| Formula | Symmetry | Case | Method | Remark | Result |
|---|---|---|---|---|---|
| bare RuAl(110) | - | O atom (bonded to H and C) of intact adsorbed hexafluoroacetylacetone (enol), coverage 1.00 per nm² | r²SCAN on r²SCAN+rVV10 geometries | - | ground-state Bader charge of O -1.22 e; Bader charge of O with the core hole (hole charge included) -0.79 e; ΔN_Bader of the adsorbate (core-hole state minus ground state, overestimates charge transfer) 0.59 |
| bixbyite In2O3 | Ia-3 | Fe on the In site, charge +2, spin 3/2, on the In site with 6 O at a mean 2.18 Å, about S6 symmetry, nucleus: In with 6 O at 2.10 to 2.33 Å, 3.33 Å from the atom with the most spin, mean of 6 alike | PBEsol on HSE06 geometries | the isotropic part lacks core polarization | ¹¹⁵In isotropic hyperfine constant 12.9 MHz; anisotropic ¹¹⁵In hyperfine interaction constant b (A∥ = a + 2b) 2.16 MHz |
| Re_Hf in free-standing monolayer 1T-HfS2 | - | - | HSE06 | such sites, shapes and spins missed their lab check | overall spin moment when the charge is +2 1 μ_B; d_min(Re–S) in charge state +2 2.16 Å; Bader charge of the Re atom in charge state +2 1.52 e; overall spin moment when the charge is +1 2 μ_B; overall spin moment when the charge is 0 3 μ_B; d_min(Re–S) in charge state 0 2.45 Å |
| Sc4Ir7Ge6 | Im-3m | r2SCAN structure | PBEsol | - | ρ₀ × λ, isotropic constant electron mean free path 24.6 ×10⁻¹⁶ Ω m² |
| amorphous Si3N4 with 4.3×10¹⁴ cm⁻² NH2 and 4.3×10¹⁴ cm⁻² NH | - | reaction [C5H7O2]* + MoOF4 → F* + [C5H7O2]MoOF3 at a full inhibitor layer of acetylacetone (enol) (bound by Hacac + NH2* → C5H7O2* + NH3; 3.4 per nm²), less one molecule per cell,, 1.16 nm² of surface per supercell | r²SCAN+rVV10 | an unconfirmed saddle; one patch of a glass that a learned potential made; the slab has a lower form | QTAIM charge of the reacting Si atom at the transition state 3.21 e; QTAIM charge of the reacting O atom at the transition state -1.29 e; QTAIM charge of the reacting Mo atom at the transition state 2.96 e; QTAIM charge of the reacting F atom at the transition state -0.76 e |
| gas-phase reaction W(CO)5(NMe3) → W(CO)4(NMe3) + CO | - | - | a collision-limit estimate on r²SCAN-D4//PBE0-D3(BJ) | not checked against measurements | log10 of the upper-bound first-order rate constant (s⁻¹) in the high-pressure limit at 200 °C -0.9; log10 of the upper-bound first-order rate constant (s⁻¹) in the high-pressure limit at 300 °C 2.6; log10 of the upper-bound first-order rate constant (s⁻¹) in the high-pressure limit at 400 °C 5.1 |
| amorphous In-Ga-Zn oxide (In:Ga:Zn = 2:3:1) | - | Ga atom (bonded to 4 O at 1.80 to 1.90 Å) (the higher in coupling of 2 such), defect-free, quenched sample 1 | r2SCAN | such values missed their lab check; a learned potential made the glass | ⁷¹Ga quadrupole coupling constant (C_Q) -17.7 MHz; electric field gradient asymmetry parameter 0.39 |
| monoclinic (P21/c) Hf0.5Zr0.5O2 with La on 6.25% of the cation sites and compensating vacancies on 1.56% of the O sites | - | clamped to the polar phase's (001) plane at 0% biaxial strain, in its own lowest orientation, one quasi-random Hf15Zr15La2O63 cell | r²SCAN+rVV10 | - | mass density 7.922 g/cm^3; effective polar optical phonon frequency 335 cm-1 |
| OH-terminated m-HfO2(-111) (terminal OH: 2.3 nm⁻², bridging OH: 2.3 nm⁻²) | - | surface Hf atom (bonded to 6 O, and to O of the adsorbate; 1.8 Å below the adsorbate-free surface's top heavy atom; one of 2 alike) beside reacted MeSO3H (split into CH3O3S (on Hf) and H (on O)), coverage = 0.76/nm2 | r²SCAN ΔSCF on r²SCAN+rVV10 geometries | its lab check passed, but had no case like this; other products may be lower; less sure for a transition metal in a compound | XPS chemical shift of Hf 4f7/2 from the substrate component 0.13 eV; initial-state contribution to the Hf 4f7/2 core-level shift relative to the substrate peak 0.06 eV; relaxation contribution to the Hf 4f7/2 chemical shift with respect to the substrate peak 0.07 eV |
| the aqueous cleavage of the Si-Sb bond of SiH2(OH)-SbH2 (a cluster model of antimony-doped silicon) by OH⁻ | - | 3 further explicit waters, etchant at 1 mol/L, associative path | ωB97M-V/C-PCM//B3LYP-D4 | this method missed its lab check; the change with temperature is unreliable | log10 of the pseudo-first-order Eyring rate constant per bond in s⁻¹ at 80 °C and 1 mol/L etchant 5.0 |
| loss of one H atom from adsorbed CHCHC(CHC)CHC to the Co(0001) surface, leaving CCHC(CHC)CHC* and H* | - | - | harmonic transition-state theory on rev-vdW-DF2 | this method missed its lab check on barriers | log₁₀ of the forward rate constant kf (s⁻¹) at 200 °C 8.7; log₁₀ of the forward rate constant kf (s⁻¹) at 300 °C 9.5; log₁₀ of the forward rate constant kf (s⁻¹) at 400 °C 10.1; log₁₀(k_−1/s⁻¹), reverse step, per site with θ = 1 for each reacting adsorbate, T = 300 °C 9.0 |
| B segregated to the coincidence interface between Mo(110) and TiN(001) | - | 1 solute per 0.84 nm², 12:10 surface unit cell match, twist angle 26.2°, TiN strain -1.9% and -4.1% | r2SCAN | this method missed its lab check; an idealized interface, with no sites tried inside the TiN; the fracture surfaces are metastable | Rice-Wang embrittlement energy per solute atom, signed negative for embrittlers and positive for cohesion enhancers, solute ending up on the Mo fracture surface 1.07 eV; solute-induced change in work of separation, with the solute on the Mo side after fracture 0.20 J/m² |
| amorphous In-Ga oxide (In:Ga = 3:1) | - | In atom (bonded to 6 O; 3.88 Å from the defect) at an O vacancy (charge 0; the missing O was bonded to 2 In and 1 Ga; nearest metals Ga at 1.6 Å, In at 2.0 Å, In at 2.2 Å, Ga at 3.0 Å and In at 3.5 Å) | LAK on r²SCAN geometries | such values missed their lab check, which had only other elements; a learned potential made the glass | ¹¹⁵In quadrupolar coupling constant C_Q -101 MHz |
| gaseous HfEt2 | - | - | PBE0-D3(BJ) | - | r_min(Hf–C), centre to ligand 2.132 Å; maximum centre–ligand Hf–C bond distance 2.164 Å; intrinsic atomic orbital charge on the central Hf 0.68 e; net atomic charge of the central hafnium atom by Bader partitioning 1.14 e |
| bare Mo(110) | - | surface Mo atom (bonded to 10 Mo, and to Sn of the adsorbate; level with the adsorbate-free surface's top heavy atom) beside reacted Sn(NMe2)4 (split into C4H12N2Sn (on Mo) and 2 × C2H6N (on Mo)), coverage 0.89 per nm² | PBEsol ΔSCF on r²SCAN+rVV10 geometries | its lab check passed, but had no case like this; other products may be lower | Mo 3d5/2 core-electron binding energy (CEBE) from EF on a scale anchored to one measured line 227.61 eV; XPS chemical shift of Mo 3d5/2 from the substrate component -0.29 eV |
| V_O defect in the interface region of a-SiO2 on a-InGaZnO4, interface model 2 | - | 2.1 Å into the amorphous InGaZnO4 from interface 2, total charge +1, reaction: H in the O vacancy → the vacancy + H on a nearby anion | HISS | one path at one site in one model; an end point may not be fully relaxed; may include a change elsewhere in the stack; the path dips below its start; the reactants have a lower arrangement; not checked against measurements | forward activation energy 1.11 eV |